Computed values

Task: estimate the PBEsol ΔSCF on HSE06 geometries result for a Si atom (bonded to 1 H at 1.49 Å, 1 O at 1.64 Å and 2 Si at 2.32 to 2.47 Å; bonded to the added H; 1.5 Å into the Si from the interface) at interstitial H (charge 0; spin moment 1 μB; 1.9 Å into the Si from the interface) in a stack of SiO2 on (001) silicon (model 2) (remark: atoms' shifts narrowly missed their lab check; one small model of the interface; the mean of any spin-split line; the frozen core made Si's shifts 12% too large in test molecules).
Answer: BE(Si 2p) − mean BE(Si 2p inside defect-free Si) 0.94 eV